r²SCAN shifted to the HSE06 gap predicts that Cs2BaPa2O7 (I4/mmm) has a direct-transition absorption onset at α = 1 × 10⁴ cm⁻¹ of 5.37 eV, a computed excess of the optical onset over the energy gap of 0.48 eV, a direct-transition absorption onset at α = 10 × 10⁴ cm⁻¹ of 5.93 eV, an α at 589 nm (direct transitions only) of 0.00 per μm and a maximum theoretical PV efficiency for a 0.5-micrometer-thick absorber (direct absorption only) of 0.0 %. r²SCAN+rVV10 shifted to the HSE06 gap gives C14H18Cl2N2O2 (P-1) a direct-transition absorption onset at α = 1 × 10⁴ cm⁻¹ of 3.84 eV, a computed excess of the optical onset over the energy gap of 0.03 eV, a direct-transition absorption onset at α = 10 × 10⁴ cm⁻¹ of 3.88 eV, an α at 589 nm (direct transitions only) of 0.00 per μm and a maximum theoretical PV efficiency for a 0.5-micrometer-thick absorber (direct absorption only) of 0.2 %. r²SCAN shifted to the HSE06 gap predicts that Nd2O5C (Cmcm) (remark: 4f levels left out) has a direct-transition absorption onset at α = 1 × 10⁴ cm⁻¹ of 5.98 eV, a computed excess of the optical onset over the energy gap of 0.44 eV, a direct-transition absorption onset at α = 10 × 10⁴ cm⁻¹ of 6.77 eV, an α at 589 nm (direct transitions only) of 0.00 per μm and a maximum theoretical PV efficiency for a 0.5-micrometer-thick absorber (direct absorption only) of 0.0 %. r²SCAN shifted to the HSE06 gap predicts that CdLiPS4 (I-4) has a direct-transition absorption onset at α = 1 × 10⁴ cm⁻¹ of 4.36 eV, a computed excess of the optical onset over the energy gap of 0.38 eV, a direct-transition absorption onset at α = 10 × 10⁴ cm⁻¹ of 4.87 eV, an α at 589 nm (direct transitions only) of 0.00 per μm and a maximum theoretical PV efficiency for a 0.5-micrometer-thick absorber (direct absorption only) of 0.0 %. r²SCAN+rVV10 shifted to the HSE06 gap gives cesium rubidium sodium chloride (Cs3Rb4NaCl8) (R-3m) a direct-transition absorption onset at α = 1 × 10⁴ cm⁻¹ of 6.09 eV, a computed excess of the optical onset over the energy gap of 0.03 eV, a direct-transition absorption onset at α = 10 × 10⁴ cm⁻¹ of 6.89 eV, an α at 589 nm (direct transitions only) of 0.00 per μm and a maximum theoretical PV efficiency for a 0.5-micrometer-thick absorber (direct absorption only) of 0.0 %. r²SCAN shifted to the HSE06 gap predicts that ZrRb2Cl2F4 (C2/m) has a direct-transition absorption onset at α = 1 × 10⁴ cm⁻¹ of 6.71 eV, a computed excess of the optical onset over the energy gap of 0.05 eV, a direct-transition absorption onset at α = 10 × 10⁴ cm⁻¹ of 6.75 eV, an α at 589 nm (direct transitions only) of 0.00 per μm and a maximum theoretical PV efficiency for a 0.5-micrometer-thick absorber (direct absorption only) of 0.0 %. r²SCAN shifted to the HSE06 gap predicts that Pr4Si3S12 (R3c) (remark: 4f levels left out) has a direct-transition absorption onset at α = 1 × 10⁴ cm⁻¹ of 3.34 eV, a computed excess of the optical onset over the energy gap of 0.35 eV, a direct-transition absorption onset at α = 10 × 10⁴ cm⁻¹ of 3.92 eV, an α at 589 nm (direct transitions only) of 0.00 per μm and a maximum theoretical PV efficiency for a 0.5-micrometer-thick absorber (direct absorption only) of 2.1 %. r²SCAN shifted to the HSE06 gap with spin–orbit coupling gives Fr4CaMg3F12 (R-3m) a direct-transition absorption onset at α = 1 × 10⁴ cm⁻¹ of 8.20 eV, a computed excess of the optical onset over the energy gap of 0.06 eV, a direct-transition absorption onset at α = 10 × 10⁴ cm⁻¹ of 9.15 eV, an α at 589 nm (direct transitions only) of 0.00 per μm and a maximum theoretical PV efficiency for a 0.5-micrometer-thick absorber (direct absorption only) of 0.0 %. r²SCAN shifted to the HSE06 gap predicts that silver zirconium fluoride (AgZrF5) (Immm) has a direct-transition absorption onset at α = 1 × 10⁴ cm⁻¹ of 5.40 eV, a computed excess of the optical onset over the energy gap of 0.45 eV, a direct-transition absorption onset at α = 10 × 10⁴ cm⁻¹ of 5.65 eV, an α at 589 nm (direct transitions only) of 0.00 per μm and a maximum theoretical PV efficiency for a 0.5-micrometer-thick absorber (direct absorption only) of 0.0 %. r²SCAN+rVV10 shifted to the HSE06 gap predicts that CsPrGeI6 (P312) (remark: 4f levels left out) has a direct-transition absorption onset at α = 1 × 10⁴ cm⁻¹ of 3.48 eV, a computed excess of the optical onset over the energy gap of 0.01 eV, a direct-transition absorption onset at α = 10 × 10⁴ cm⁻¹ of 3.55 eV, an α at 589 nm (direct transitions only) of 0.00 per μm and a maximum theoretical PV efficiency for a 0.5-micrometer-thick absorber (direct absorption only) of 1.3 %. r²SCAN+U+rVV10 shifted to the HSE06 gap gives CoCl2·6H2O (C2/m) a direct-transition absorption onset at α = 1 × 10⁴ cm⁻¹ of 5.16 eV, a computed excess of the optical onset over the energy gap of 0.19 eV, a direct-transition absorption onset at α = 10 × 10⁴ cm⁻¹ of 7.15 eV, an α at 589 nm (direct transitions only) of 0.00 per μm and a maximum theoretical PV efficiency for a 0.5-micrometer-thick absorber (direct absorption only) of 0.0 %. r²SCAN shifted to the HSE06 gap predicts that strontium calcium gold oxide (Sr4CaAu2O8) (I4/mmm) has a direct-transition absorption onset at α = 1 × 10⁴ cm⁻¹ of 3.71 eV, a computed excess of the optical onset over the energy gap of 0.88 eV, a direct-transition absorption onset at α = 10 × 10⁴ cm⁻¹ of 4.68 eV, an α at 589 nm (direct transitions only) of 0.00 per μm and a maximum theoretical PV efficiency for a 0.5-micrometer-thick absorber (direct absorption only) of 0.8 %.